PBEsol+SOC run on Ga3Fe13 (space group Amm2), under an applied pressure of 10 GPa finished: net spin moment = 1.77 Bohr magnetons per atom